Computed values

Sc4 Se3 Ti1 (Cmmm) by PBEsol (remark: not the ground state; without LO-TO splitting) → maximum zone-center phonon frequency (no LO-TO splitting) 273 cm⁻¹
Fe2Hf3Si4 (C2/m) by PET-OMat-S (machine-learned potential) (remark: without LO-TO splitting) → maximum zone-center phonon frequency (no LO-TO splitting) 465 cm⁻¹